Calculated properties

According to DFT (PBEsol), the band of the Si-O stretch of O bonded to Ru and Si (one mode per cell) at the reacting site before the step O-H* + O-Ru(C5H5)* → (O)2Ru* + CpH (earlier: RuCp2 binds at O-H and loses Cp as CpH) on amorphous SiO2 with 4.1 OH per nm² (1.5 nm² cell) (remark: such values missed their lab check in r2SCAN+rVV10; one small patch, and a learned potential made the glass) has a vibrational frequency in the harmonic approximation of 1071 cm⁻¹.
At the rev-vdW-DF2 level, C2H5* → C2H4* + H* on the Si/Ti-terminated C54-TiSi2(131) surface (lattice parameters a < b < c) (remark: this method missed its lab check) shows an activation barrier relative to the adsorbed reactant of 0.63 eV.